compound	system	theory	remark	reaction energy from the separated reactants to the adsorbed products [eV]
dimerized Si(100)-(2×1) surface saturated with one H atom per dimer atom	reaction Si-H* + MoO2Cl2 → Si-(MoO2Cl2·H)*, surface cell area 1.18 nm²	r2SCAN+rVV10	not checked against measurements	-0.62